Calculated properties

* adsorbed-state dissociation Al(CH3CH(CH2)CH3)Cl2* → AlCl2* + CH3CH(CH2)CH3* on NiAl(110) terminated by both Al and Ni: optB88-vdW//rev-vdW-DF2 (remark: this method puts whole depositions too far uphill) energy change of the surface reaction, each species adsorbed on its own 0.64 eV
* gas-phase reaction Al(CH3CH(CH2)CH3)2I → AlH(CH3CH(CH2)CH3)I + CH3C(CH2)CH3: ωB97M(2)//PBE0-D3(BJ) (remark: the same calculation in ωB97M-V missed its lab check on main-group barriers; the saddle lies below the separated products) activation enthalpy at 298 K (one step) 111.7 kJ mol⁻¹
* pyrochlore bismuth iridate, r2SCAN structure: LAK + Boltzmann transport with a constant mean free path (remark: the same calculation in r2SCAN missed its lab check) 295 K Hall concentration (unsigned, from the mean Hall coefficient) 1.42 ×10²² cm⁻³, Hall mobility per nm of mean free path at 295 K 1.94 cm²/Vs
* sapphire (alumina), Ga atom occupying an Al lattice site, in its lowest form at each charge: HSEsol (remark: the supercell may bias an open shell's anisotropy; not checked against measurements) lowest diagonal component of the elastic dipole tensor in its principal axes, for charge state +1 and a Fermi level at the valence band edge (positive if it swells the crystal) 4.6 eV, intermediate principal double-force moment of the defect (elastic dipole, positive = expansive), charge +1, Fermi level at the top of the valence band 5.3 eV, largest principal value of the elastic dipole tensor in charge state +1 with the Fermi level at the VBM (positive for lattice expansion) 10.9 eV